1. CoAu2Cu [C2/m], -1% biaxial strain in the (100) plane: RPBE calculated bandgap 0.00 eV
2. defect chalcopyrite CdIn2Te4 [I-4]: GGA-PBE calculated bandgap 0.79 eV [expt.: band gap 1.15 eV (293 K, indirect, unpolarized, optical absorption)]
3. trigonal ScCu2InO4 [P-3m1], +2% uniaxial strain along [1-100]: HSE calculated bandgap 1.92 eV
4. monoclinic CdIn2Se4 [C2]: PBE0@PBE calculated bandgap 2.40 eV [expt.: CdIn2Se4 (pseudocubic, P-42m): band gap 1.61 eV (300 K, indirect, optical)]
5. rhombohedral InAlCdO4 [R3m]: GGA-PBE calculated bandgap 0.97 eV
6. Na5AuO2S [P4/mmm], -0.8% biaxial strain in the (001) plane: PBE0@PBE calculated bandgap 4.10 eV
7. Y2Al3BN6 [Cm], at 3 GPa: HSEsol calculated bandgap 3.31 eV
8. hexagonal GaN [P6_3/mmc]: PBE0@PBE calculated bandgap 3.20 eV [expt.: GaN (P63mc): band gap 3.39 eV (300 K)]